Compound, Case, Theory, Remark, Result
dicobalt hexacarbonyl tert-butylacetylene adsorbed on bare anatase TiO2(101), "coverage 0.52 per nm², intact", r2SCAN+rVV10, -, "surface distortion energy 0.07 eV; deformation energy of the adsorbate 0.21 eV; interaction energy of the deformed adsorbate and surface -1.54 eV; ΔEc,nl on adsorption (nonlocal dispersion term) -0.81 eV"
RuCpEt(CO)2 adsorbed on amorphous HfO2 with 6.7 OH per nm², "not dissociated, surface concentration 0.84E14 cm-2", r2SCAN+rVV10, "one small patch, and a learned potential made the glass", "surface distortion energy 0.03 eV; deformation energy of the adsorbate 0.05 eV; interaction energy of the deformed adsorbate and surface -1.15 eV; ΔEc,nl on adsorption (nonlocal dispersion term) -0.66 eV"
SiHMe3 adsorbed on α-cristobalite SiO2(101) with 4.9 single silanols per nm², "coverage 0.61 per nm², intact", r2SCAN+rVV10, -, "surface distortion energy 0.05 eV; deformation energy of the adsorbate 0.02 eV; interaction energy of the deformed adsorbate and surface -0.49 eV; ΔEc,nl on adsorption (nonlocal dispersion term) -0.24 eV"
P(NMe2)3 adsorbed on bare Cu(111), "coverage 1.14 per nm², intact", r2SCAN+rVV10, -, "surface distortion energy 0.19 eV; deformation energy of the adsorbate 0.29 eV; interaction energy of the deformed adsorbate and surface -2.18 eV; ΔEc,nl on adsorption (nonlocal dispersion term) -0.80 eV"
SiF4/β-Si3N4(0001) with 6.0 F nm⁻² and 6.0 NH nm⁻², "not dissociated, surface concentration 0.67E14 cm-2", r2SCAN+rVV10, -, "surface distortion energy 0.01 eV; deformation energy of the adsorbate 0.00 eV; interaction energy of the deformed adsorbate and surface -0.37 eV; ΔEc,nl on adsorption (nonlocal dispersion term) -0.19 eV; ΔE_ZPE on adsorption 0.02 eV; highest harmonic wavenumber of the adsorbate 1034 1/cm"
"SiMe3(NHSiMe3) adsorbed on amorphous Si2N2O with 1.7 NH2, 3.4 OH and 3.4 NH per nm²", "coverage 0.85 per nm², intact", r2SCAN+rVV10, "one small patch, and a learned potential made the glass; the surface is metastable, as it has a lower form", "surface distortion energy 0.03 eV; deformation energy of the adsorbate 0.03 eV; interaction energy of the deformed adsorbate and surface -0.92 eV; ΔEc,nl on adsorption (nonlocal dispersion term) -0.50 eV"
"ZrCp(NMe2)3 adsorbed on Ru(0001), with a full layer of H in fcc hollows", "not dissociated, surface concentration 0.99E14 cm-2", r2SCAN+rVV10, "at best metastable, as a reacted form is lower in r2SCAN+rVV10", "surface distortion energy 0.01 eV; deformation energy of the adsorbate 0.17 eV; interaction energy of the deformed adsorbate and surface -1.20 eV; ΔEc,nl on adsorption (nonlocal dispersion term) -0.93 eV"
adsorbed methanol (MeOH) on the bare (110) facet of RuO2, "not dissociated, surface concentration 0.85E14 cm-2", r2SCAN+rVV10, the slab's magnetism is unchecked; the slab's magnetism is probably much exaggerated, "surface distortion energy 0.10 eV; deformation energy of the adsorbate 0.05 eV; interaction energy of the deformed adsorbate and surface -1.85 eV; ΔEc,nl on adsorption (nonlocal dispersion term) -0.26 eV; ΔE_ZPE on adsorption 0.08 eV; highest harmonic wavenumber of the adsorbate 3154 1/cm"
"MgCp2 adsorbed on fluorinated wurtzite ZnO(10-10), with 11.9 F per nm²", "not dissociated, surface concentration 0.75E14 cm-2", r2SCAN+rVV10, "partly dissociated, with a bond stretched by over 18%; the gap nearly closes, so it's sensitive to the cell and method; the surface is metastable, as it has a lower form; a bond of the surface opens", "surface distortion energy 1.86 eV; deformation energy of the adsorbate 1.73 eV; interaction energy of the deformed adsorbate and surface -5.27 eV; ΔEc,nl on adsorption (nonlocal dispersion term) -0.53 eV"
"AsEt3 adsorbed on hydroxylated α-Al2O3(0001), with 15.3 bridging OH per nm²", "coverage 0.73 per nm², intact", r2SCAN+rVV10, -, "surface distortion energy 0.03 eV; deformation energy of the adsorbate 0.02 eV; interaction energy of the deformed adsorbate and surface -0.77 eV; ΔEc,nl on adsorption (nonlocal dispersion term) -0.41 eV"
adsorbed MoCl5 on clean NiAl(110), "not dissociated, surface concentration 1.08E14 cm-2", r2SCAN+rVV10, -, "surface distortion energy 0.39 eV; deformation energy of the adsorbate 2.26 eV; interaction energy of the deformed adsorbate and surface -6.30 eV; ΔEc,nl on adsorption (nonlocal dispersion term) -0.65 eV; ΔE_ZPE on adsorption 0.01 eV; highest harmonic wavenumber of the adsorbate 361 1/cm"
GaMe3 adsorbed on a free monolayer of WSe2, "not dissociated, surface concentration 0.66E14 cm-2", r2SCAN+rVV10, -, "surface distortion energy 0.00 eV; deformation energy of the adsorbate 0.04 eV; interaction energy of the deformed adsorbate and surface -0.54 eV; ΔEc,nl on adsorption (nonlocal dispersion term) -0.34 eV"